HISS predicts that a-Al2O3/a-InGa3Zn2O8 interface with a nearby oxygen vacancy (1.2 Å into the amorphous Al2O3 from interface 1) (remark: one site in one model; shallow levels aren't counted; a nearby site is lower; a lower state of another sort isn't counted; includes a wider rearrangement of the stack; a lower structure may be missing) has a stable charge state at the VBM of amorphous InGa3Zn2O8 of 2 e and a stable charge state at the CBM of amorphous InGa3Zn2O8 of 0.00 e.